{"compound": "SrAu2In", "space_group": "R-3m", "system": "Cd substituting for In, 1 in 8", "method": "HSE06", "density of electronic states g(E) within roughly 0.4 eV on either side of the Fermi level [states/eV per atom]": 0.387}
{"compound": "Nb₃Cr", "space_group": "Fm3̄m", "system": "neutral V_Cr, 32 atoms/cell", "method": "HSE06", "density of electronic states g(E) within roughly 0.4 eV on either side of the Fermi level [states/eV per atom]": 0.990}
{"compound": "Ag₆InSn", "space_group": "P6̄m2", "method": "PBEsol", "remark": "doubtful", "density of electronic states g(E) within roughly 0.4 eV on either side of the Fermi level [states/eV per atom]": 0.258}
{"compound": "B2 RhIn", "system": "Si_In, 12.5% Si doping", "method": "LDA (VWN)", "density of electronic states g(E) within roughly 0.4 eV on either side of the Fermi level [states/eV per atom]": 0.593}
{"compound": "blue gold (AuIn₂)", "system": "Li_Au, sublattice concentration 1/8", "method": "r2SCAN", "density of electronic states g(E) within roughly 0.4 eV on either side of the Fermi level [states/eV per atom]": 0.310}
{"compound": "TiRh₄Zn₂Ge", "space_group": "P4/mmm", "system": "neutral Ti_Rh, 32 atoms/cell", "method": "N12", "density of electronic states g(E) within roughly 0.4 eV on either side of the Fermi level [states/eV per atom]": 0.474}
{"compound": "TiTa2", "space_group": "I4/mmm", "system": "Hf substituting for Ta, 1 in 18", "method": "HSE06", "density of electronic states g(E) within roughly 0.4 eV on either side of the Fermi level [states/eV per atom]": 1.210}
{"compound": "HfTi₅In₆", "space_group": "Immm", "method": "PBEsol", "density of electronic states g(E) within roughly 0.4 eV on either side of the Fermi level [states/eV per atom]": 0.836, "VRH shear modulus G [GPa]": 61.19, "E_VRH [GPa]": 154.7, "Poisson's ratio (Voigt–Reuss–Hill average)": 0.264, "vL (polycrystal) [km/s]": 4.842, "S-wave velocity of the polycrystalline material [km/s]": 2.743}
{"compound": "La₃YBi₃Sb", "space_group": "Amm2", "method": "BLYP", "density of electronic states g(E) within roughly 0.4 eV on either side of the Fermi level [states/eV per atom]": 0.173}
{"compound": "BaPtAl2", "space_group": "R3m", "system": "neutral Ba vacancy, 32-atom cell", "method": "PBEsol", "density of electronic states g(E) within roughly 0.4 eV on either side of the Fermi level [states/eV per atom]": 0.582}
{"compound": "La₃Ru", "space_group": "Pnma", "method": "TASK", "density of electronic states g(E) within roughly 0.4 eV on either side of the Fermi level [states/eV per atom]": 0.921}
{"compound": "Ir₂Rh₇", "space_group": "P3̄1m", "system": "Ni_Ir, sublattice concentration 1/6", "method": "r2SCAN", "density of electronic states g(E) within roughly 0.4 eV on either side of the Fermi level [states/eV per atom]": 1.285}
{"compound": "BaAg2Bi2", "space_group": "Cmme", "system": "In substituting for Bi (5-fold site), 1 in 12", "method": "HSE06", "remark": "doubtful", "density of electronic states g(E) within roughly 0.4 eV on either side of the Fermi level [states/eV per atom]": 0.276}
{"compound": "LaPtGaN", "space_group": "P4/nmm", "method": "HSE06", "density of electronic states g(E) within roughly 0.4 eV on either side of the Fermi level [states/eV per atom]": 0.264}
{"compound": "La₆SiP₂S₃", "space_group": "C2/m", "method": "LDA", "density of electronic states g(E) within roughly 0.4 eV on either side of the Fermi level [states/eV per atom]": 0.316}
{"compound": "ZrTiSe₃Te", "space_group": "P3m1", "method": "rVV10", "remark": "doubtful", "density of electronic states g(E) within roughly 0.4 eV on either side of the Fermi level [states/eV per atom]": 0.327}